Task: estimate the r2SCAN meta-GGA result for hexagonal zinc telluride in P6₃mc, No. 186 (+2.4% biaxial strain in (101̄0), no Poisson relaxation).
Answer: lowest optical phonon at the zone centre (negative if imaginary) 45.31 cm⁻¹, mean electronic relative permittivity 7.735 and long-wavelength refractive index (mean over directions) 2.781
In the lab, unstrained ZnTe (F-43m) shows an electronic permittivity of 7.28 (300 K). In the lab, unstrained ZnTe (zincblende, F-43m) shows a refractive index of 2.8 (at 1030 nm).

Task: estimate the PET-OMAD-S+D3(BJ) (machine-learned potential) result for ScSbSe3 in P21/m (-1% uniaxial strain along [100]).
Answer: lowest optical phonon at the zone centre (negative if imaginary) 61.93 cm⁻¹

Task: estimate the PET-OMat-S (machine-learned potential) result for delafossite PdCoO2 in R-3m (+1.5% uniaxial strain along [0001]).
Answer: lowest optical phonon at the zone centre (negative if imaginary) 155.4 cm⁻¹

Task: estimate the HSE06 hybrid DFT result for tetragonal GaZn₂AuY in I4̄m2, No. 119.
Answer: lowest optical phonon at the zone centre (negative if imaginary) 57.53 cm⁻¹

Task: estimate the r2SCAN meta-GGA result for trigonal BiMnLaO₆ in P312, No. 149 (remark: not the ground state).
Answer: lowest optical phonon at the zone centre (negative if imaginary) 109.0 cm⁻¹

Q: What does GGA-PBEsol give for hexagonal MoO₃ (molybdic oxide) in P6₃, No. 173?
A: The lowest optical phonon at the zone centre (negative if imaginary) is 154.1 cm⁻¹.

Q: What does MACE-MPA-0 (machine-learned potential) give for TiZrMo2Si2 in I4mm (on the lattice of TiZrTa2Si2)?
A: The lowest optical phonon at the zone centre (negative if imaginary) is 76.35 cm⁻¹.

Q: What does r2SCAN meta-GGA give for hexagonal Zr₂N₂Te in P6₃/mmc, No. 194 (+2% biaxial strain in (0001), no Poisson relaxation)?
A: The lowest optical phonon at the zone centre (negative if imaginary) is 63.33 cm⁻¹.